Within PBEsol, Sc5SiSe4S (C2/m) is found to have a mean density of states in a window of roughly ±0.4 eV centred on E_F of 0.234 states/eV per atom and an E_mix (ref. Sc₅SiSe₅ and Sc₅SiS₅, both C2/m) of 4.710 meV/atom.
Within LDA, CrB-type nickel monoboride is found to have a mean density of states in a window of roughly ±0.4 eV centred on E_F of 0.319 states/eV per atom.